{"formula": "HfO2", "case": "recoiling O atom, monoclinic baddeleyite structure, axes a < b < c, β = 99°, bonded to 3 Hf, 192-atom cell at 0 K, kicked about 3° off [100], 34° from pointing at a bonded neighbour, on a line that passes 1.1 Å from the O atom 2.8 Å ahead, one trajectory after a recoil of 27.1 eV", "xc": "r2SCAN molecular dynamics", "PKA displacement magnitude Δr(t = 313.71 fs) [Å]": 4.68, "PKA displacement magnitude Δr(t = 467.46 fs) [Å]": 4.60}
{"formula": "AlF₃", "case": "F PKA, α-AlF₃, CN 2 (Al), 176-atom box at 0 K, [-0.58 -0.37 0.94 1] recoil 82° from the nearest neighbour bond, impact parameter 0.9 Å on the F atom 2.8 Å away along the path, one trajectory, PKA energy 18.8 eV", "xc": "r2SCAN molecular dynamics", "PKA displacement magnitude Δr(t = 340.91 fs) [Å]": 2.96}
{"formula": "WSe2", "case": "recoiling Se atom, 2H polytype, bonded to 3 W, 150-atom cell at 0 K, at r2SCAN+rVV10's lattice, kicked about 3° off [000-1], 128° from pointing at a bonded neighbour, on a line that passes 0.2 Å from the W atom 4.9 Å ahead, one trajectory after a recoil of 46.9 eV", "xc": "r2SCAN molecular dynamics", "PKA displacement magnitude Δr(t = 61.81 fs) [Å]": 3.05, "PKA displacement magnitude Δr(t = 91.16 fs) [Å]": 2.40, "PKA displacement magnitude Δr(t = 137.36 fs) [Å]": 1.70, "PKA displacement magnitude Δr(t = 205.96 fs) [Å]": 0.59, "PKA displacement magnitude Δr(t = 310.37 fs) [Å]": 0.23, "PKA displacement magnitude Δr(t = 465.27 fs) [Å]": 0.54}
{"formula": "AlAs", "sg": "#216", "case": "As PKA, 17.2 eV transferred to an atom coordinated to 4 Al, single event, 144 atoms per cell, 0 K, initial momentum along [0.75 0.4 1], 54° off the direction to a bonded atom, As lying 3.8 Å downrange at a lateral offset of 1.4 Å", "xc": "r2SCAN molecular dynamics", "PKA displacement magnitude Δr(t = 674.3 fs) [Å]": 5.10}
{"formula": "Sb2Te3", "case": "recoiling Sb atom, tetradymite structure, bonded to 6 Te, 140-atom cell at 0 K, at r2SCAN+rVV10's lattice, kicked along [-1 0.13 0.87 0.07], 18° from pointing at a bonded neighbour, on a line that passes 0.9 Å from the Te atom 2.8 Å ahead, one trajectory after a recoil of 32.6 eV", "xc": "r2SCAN molecular dynamics", "PKA displacement magnitude Δr(t = 76.83 fs) [Å]": 2.77, "PKA displacement magnitude Δr(t = 114.05 fs) [Å]": 3.22, "PKA displacement magnitude Δr(t = 171.54 fs) [Å]": 3.28, "PKA displacement magnitude Δr(t = 257.06 fs) [Å]": 3.61, "PKA displacement magnitude Δr(t = 384.06 fs) [Å]": 4.00, "PKA displacement magnitude Δr(t = 579.06 fs) [Å]": 3.27}
{"formula": "GaN", "sg": "#186", "case": "N PKA, wurtzite, coordinated by 4 Ga, 192-atom supercell at 0 K, recoil direction about 3° from [112̄0] and 38° from the direction to a bonded neighbor, impact parameter 0.2 Å with the N atom 3.2 Å ahead, single trajectory at a recoil energy of 15.7 eV", "xc": "r2SCAN molecular dynamics", "PKA displacement magnitude Δr(t = 293.84 fs) [Å]": 2.35}
{"formula": "InGaAs₂", "case": "As PKA, zinc blende, CuAu-type order, NN shell 2 Ga + 2 In, N = 144 atoms, 0 K, recoil at ~3° to [11̄1] and 5° to the nearest bond, impact parameter 0.2 Å w.r.t. the Ga atom 2.5 Å ahead, one trajectory, E_recoil = 9.95 eV", "xc": "r2SCAN molecular dynamics", "PKA displacement magnitude Δr(t = 61.89 fs) [Å]": 0.61, "PKA displacement magnitude Δr(t = 90.39 fs) [Å]": 0.21, "PKA displacement magnitude Δr(t = 137.12 fs) [Å]": 0.17, "PKA displacement magnitude Δr(t = 204.62 fs) [Å]": 0.40, "PKA displacement magnitude Δr(t = 302.12 fs) [Å]": 0.20, "PKA displacement magnitude Δr(t = 452.12 fs) [Å]": 0.54}
{"formula": "GaSb", "sg": "#216", "case": "Sb PKA, PKA coordinated by 4 Ga, 144-atom supercell, 0 K, recoil direction [-0.2 -1 -0.57], 29° from the direction to a bonded neighbor, impact parameter 1.3 Å with the Ga atom 2.3 Å ahead, single trajectory, PKA energy 14.3 eV", "xc": "r2SCAN molecular dynamics", "PKA displacement magnitude Δr(t = 78.31 fs) [Å]": 2.31, "PKA displacement magnitude Δr(t = 115.21 fs) [Å]": 2.76, "PKA displacement magnitude Δr(t = 175.62 fs) [Å]": 2.89, "PKA displacement magnitude Δr(t = 258.12 fs) [Å]": 2.77, "PKA displacement magnitude Δr(t = 385.62 fs) [Å]": 2.08, "PKA displacement magnitude Δr(t = 573.12 fs) [Å]": 0.96}